F(N) in TiN (No. 139) (doped at 1 in 16, biaxially strained by +0.75% in the (001) plane) was studied in r2SCAN, where its density of states within about 0.4 eV of the Fermi energy equals 0.400 states/eV per atom.

Zr2TiN3 (P-3m1) was studied in TPSS, where its density of states within about 0.4 eV of the Fermi energy equals 0.345 states/eV per atom.

CoNiSi4 (P4/mmm) was studied in SCAN (remark: doubtful), where its density of states within about 0.4 eV of the Fermi energy equals 0.186 states/eV per atom.

Nb(Hf) (site 3 of 3) in Hf₅Al₂C₃ (No. 166) (x_Nb = 20%) was studied in PBEsol, where its density of states within about 0.4 eV of the Fermi energy equals 0.308 states/eV per atom.

F(O) in tetragonal SnO (site fraction 1/16) was studied in r2SCAN+rVV10, where its density of states within about 0.4 eV of the Fermi energy equals 0.066 states/eV per atom.

Within GFN1-xTB (tight binding), P(S) (site 2 of 3) in LiTi₃S₆ (No. 164) (site fraction 1/18) is found to have a density of states within about 0.4 eV of the Fermi energy of 0.993 states/eV per atom.

Within LDA (VWN), RhNi (No. 187) is found to have a density of states within about 0.4 eV of the Fermi energy of 1.627 states/eV per atom, a spin polarisation near the Fermi level of -21.47 % and a largest local magnetic moment (spin contribution) of 0.805 μB.

Within r2SCAN+rVV10, V(Se)⁰ (site 2 of 2) in ZrMoSe₂Te₂ (No. 6) (24-site supercell) is found to have a density of states within about 0.4 eV of the Fermi energy of 0.500 states/eV per atom.